First-principles data

We ran r²SCAN on a neutral Zr vacancy in Zr3Pt4 [R-3] (Zr-rich) and found that its formation enthalpy is 3.19 eV. When a neutral Y vacancy in delta-Y2S3 [P21/m] (site 2e at 0.01 0.25 0.1, Y-rich) is calculated with r²SCAN, the formation enthalpy is 8.54 eV. When a neutral Y vacancy in Y10NiAl3 [P63/mmc] (site 2a at 0 0 0, Y-rich) is calculated with r²SCAN, the formation enthalpy is 1.40 eV. When a neutral vacant strontium site (Va<sub>Sr</sub>) in pseudowollastonite-type strontium metasilicate (site 4c at 0.25 0.25 0, Sr-rich) is calculated with r²SCAN, the formation enthalpy is 11.62 eV. We ran r²SCAN on a neutral vacant sulfur site (Va<sub>S</sub>) in tetragonal Nb<sub>21</sub>S<sub>8</sub> [I4/m] (site 8h at 0.06 0.14 0, S-rich) and found that its formation enthalpy is 3.54 eV. When a neutral vacant aluminum site (Va<sub>Al</sub>) in orthorhombic ordered Ga<sub>0.5</sub>Al<sub>0.5</sub>N [Pmc2<sub>1</sub>] (Al-rich) is calculated with r²SCAN, the formation enthalpy is 9.49 eV. When a neutral F vacancy in Rb2TiF6 [P63mc] (site 6c at 0.48 0.52 0.96, F-rich) is calculated with r²SCAN, the formation enthalpy is 5.38 eV. When a neutral vacant scandium site (Va<sub>Sc</sub>) in monoclinic Sc<sub>2</sub>Se<sub>2</sub>S [C2/m] (site 2d at 0 0.5 0.5, Sc-rich) is calculated with r²SCAN, the formation enthalpy is 7.48 eV. When a neutral vacant indium site (Va<sub>In</sub>) in orthorhombic BaMgRhIn<sub>3</sub> [Pmma] (site 2f at 0.25 0.5 0.05, In-rich) is calculated with r²SCAN, the formation enthalpy is 1.45 eV. We ran r²SCAN on a neutral P vacancy in NbCoP [Pnma] (P-rich) and found that its formation enthalpy is 3.72 eV. We ran r2SCAN+U on a neutral vacant calcium site (Va<sub>Ca</sub>) in monoclinic CaV<sub>2</sub>O<sub>4</sub> [P2<sub>1</sub>/c] (Ca-rich) and found that its formation enthalpy is 4.54 eV. When a neutral vacant oxygen site (Va<sub>O</sub>) in orthorhombic Cu<sub>2</sub>Sc<sub>2</sub>O<sub>5</sub> [Pna2<sub>1</sub>] (site 4a at 0.12 0.21 0.55, O-rich) is calculated with r²SCAN, the formation enthalpy is 3.09 eV. We ran r²SCAN on a neutral Cr vacancy in Cr2B [I4/mcm] (Cr-rich) and found that its formation enthalpy is 2.96 eV. We ran r²SCAN on a neutral vacant yttrium site (Va<sub>Y</sub>) in orthorhombic BaYCuS<sub>3</sub> [Cmcm] (Y-rich) and found that its formation enthalpy is 8.35 eV. We ran r²SCAN on a neutral vacant rhodium site (Va<sub>Rh</sub>) in rhombohedral MgRhF<sub>6</sub> [R-3] (Rh-rich) (remark: ends as Mg on Rh's site beside a vacancy of Mg) and found that its formation enthalpy is 8.01 eV. When a neutral vacant oxygen site (Va<sub>O</sub>) in rock-salt calcium oxide (O-rich) is calculated with r²SCAN, the formation enthalpy is 7.31 eV.